Calculations on SrCaZn2Ge2 (P-3m1) with r²SCAN yield a L* value of 80, a colour parameter a* of -3, a colour coordinate b* of 9 and a CIELAB chroma of 10.

Calculations on BaLaZn4 (Imm2) with r²SCAN yield a L* value of 84, a colour parameter a* of -5, a colour coordinate b* of 7 and a CIELAB chroma of 8.

Calculations on Mg2Ir5AlP2 (P4/mbm, No. 127) with r²SCAN yield a L* value of 79, a colour parameter a* of -1, a colour coordinate b* of 7 and a CIELAB chroma of 7.

With r²SCAN, we obtain for RhIr2Sn4 (R-3m, No. 166) a L* value of 74, a colour parameter a* of 3, a colour coordinate b* of 3 and a CIELAB chroma of 4.

With r²SCAN, we obtain for Zr2RuRh (P4/mmm, No. 123) a L* value of 73, a colour parameter a* of 4, a colour coordinate b* of 3 and a CIELAB chroma of 5.

Calculations on Zr7Ni10 (Cmce) with r²SCAN yield a L* value of 78, a colour parameter a* of -1, a colour coordinate b* of 3 and a CIELAB chroma of 4.

With r²SCAN, we obtain for CaLaNiAu (Amm2, No. 38) a L* value of 79, a colour parameter a* of 0.00, a colour coordinate b* of 3 and a CIELAB chroma of 3.

With r²SCAN, we obtain for BaAg2In2 (I4/mmm, No. 139) a L* value of 88, a colour parameter a* of -1, a colour coordinate b* of 15 and a CIELAB chroma of 15.

With r2SCAN+rVV10, we obtain for La8Ir3Te4S (R-3m, No. 166) a L* value of 66, a colour parameter a* of -3, a colour coordinate b* of -9 and a CIELAB chroma of 9.

Calculations on BaTaTeO6 (P-31c, No. 163) with r²SCAN yield a L* value of 49, a colour parameter a* of -7, a colour coordinate b* of -7 and a CIELAB chroma of 10.

With r²SCAN, we obtain for NbPtGa (P63/mmc, No. 194) a L* value of 79, a colour parameter a* of 1, a colour coordinate b* of 1 and a CIELAB chroma of 2.

Calculations on Zr2PSe2 (R-3m) with r2SCAN+rVV10 yield a L* value of 63, a colour parameter a* of 5, a colour coordinate b* of -5 and a CIELAB chroma of 7.

With r²SCAN, we obtain for Y2RuRh3Si4 (P-4m2, No. 115) a L* value of 77, a colour parameter a* of -1, a colour coordinate b* of 9 and a CIELAB chroma of 9.

Calculations on Ca3LaPt8 (P3m1, No. 156) with r²SCAN yield a L* value of 77, a colour parameter a* of 1, a colour coordinate b* of 4 and a CIELAB chroma of 4.

With r²SCAN, we obtain for Sr3Ca12Mg (P4/mmm, No. 123) a L* value of 90, a colour parameter a* of -2, a colour coordinate b* of 10 and a CIELAB chroma of 10.

With r²SCAN, we obtain for Sr2Pt3 (Immm) a L* value of 70, a colour parameter a* of 5, a colour coordinate b* of 0.00 and a CIELAB chroma of 5.

Calculations on Hf5Al3C (P63/mcm, No. 193) with r²SCAN yield a L* value of 76, a colour parameter a* of 3, a colour coordinate b* of 0.00 and a CIELAB chroma of 3.

With r²SCAN, we obtain for AgCuHgSnS4 (I-4) a L* value of 57, a colour parameter a* of 3, a colour coordinate b* of 1 and a CIELAB chroma of 3.

With r²SCAN, we obtain for MgIr3 (Cmmm) a L* value of 88, a colour parameter a* of 0.00, a colour coordinate b* of 3 and a CIELAB chroma of 3.

With r²SCAN, we obtain for Ba4Zn3Si5 (P-6m2, No. 187) a L* value of 66, a colour parameter a* of 5, a colour coordinate b* of -5 and a CIELAB chroma of 7.

Calculations on YHfPt4Ga2 (P-6m2, No. 187) with r²SCAN yield a L* value of 72, a colour parameter a* of 5, a colour coordinate b* of 6 and a CIELAB chroma of 8.

With r²SCAN, we obtain for Hf6N5 (C2/m, No. 12) a L* value of 86, a colour parameter a* of -2, a colour coordinate b* of 3 and a CIELAB chroma of 4.

With r²SCAN, we obtain for La2AuZn7 (P-4m2, No. 115) a L* value of 81, a colour parameter a* of 4, a colour coordinate b* of 2 and a CIELAB chroma of 4.

Calculations on CaMg2Au2 (I4/mmm) with r²SCAN yield a L* value of 90, a colour parameter a* of -3, a colour coordinate b* of 4 and a CIELAB chroma of 5.

Calculations on NbPt2Be (P4/mmm, No. 123) with r²SCAN yield a L* value of 82, a colour parameter a* of -4, a colour coordinate b* of 9 and a CIELAB chroma of 10.

With r²SCAN, we obtain for YCuZn11 (C2/m, No. 12) a L* value of 82, a colour parameter a* of 1, a colour coordinate b* of -4 and a CIELAB chroma of 4.

Calculations on Cu10GaAl6 (P-31m) with r²SCAN yield a L* value of 83, a colour parameter a* of -1, a colour coordinate b* of -2 and a CIELAB chroma of 3.

Calculations on Sr2Pt3AgBi4 (P-4m2, No. 115) with r2SCAN+rVV10 yield a L* value of 70, a colour parameter a* of 6, a colour coordinate b* of -2 and a CIELAB chroma of 7.

Calculations on YNi3Ga2 (Cmmm) with r²SCAN yield a L* value of 79, a colour parameter a* of 0.00, a colour coordinate b* of 10 and a CIELAB chroma of 10.

Calculations on NiRuCuSi (F-43m, No. 216) with r²SCAN yield a L* value of 76, a colour parameter a* of 3, a colour coordinate b* of 5 and a CIELAB chroma of 6.

With r²SCAN, we obtain for Sr3Zn3Ga2 (Cmcm, No. 63) a L* value of 80, a colour parameter a* of -1, a colour coordinate b* of 6 and a CIELAB chroma of 6.

With r²SCAN, we obtain for TiNiIrGa (I-4m2, No. 119) a L* value of 79, a colour parameter a* of -4, a colour coordinate b* of 2 and a CIELAB chroma of 4.